First-principles data

HSE06 predicts that interstitial Ga diffusion in θ-alumina (path: the lowest for long-range travel along one line, charge +3) (remark: a rival form or path lies close; not checked against measurements) has a minimum eigenvalue of ΔPij = Pij(saddle) − ⟨Pij(ground state)⟩, averaged over orientations, P being the elastic dipole tensor (positive for expansion) of -5.3 eV, a middle eigenvalue of ΔP = P_saddle − ⟨P_ground state⟩, with ⟨ ⟩ the average over orientations (positive for lattice expansion) of -2.4 eV and a highest principal value of the activation elastic dipole tensor (saddle point minus orientation-averaged ground state, positive for expansion) of 5.1 eV.

GGA-PBEsol predicts that interstitial Ca diffusion in rhombohedral lanthanum aluminate [R3̄c] (path: the lowest for long-range travel along one line, charge +2) (remark: rough, as the host's stress is far from linear; a rival form or path lies close; an unconfirmed saddle; not checked against measurements) has a minimum eigenvalue of ΔPij = Pij(saddle) − ⟨Pij(ground state)⟩, averaged over orientations, P being the elastic dipole tensor (positive for expansion) of -11.5 eV, a middle eigenvalue of ΔP = P_saddle − ⟨P_ground state⟩, with ⟨ ⟩ the average over orientations (positive for lattice expansion) of -0.1 eV and a highest principal value of the activation elastic dipole tensor (saddle point minus orientation-averaged ground state, positive for expansion) of 23.8 eV.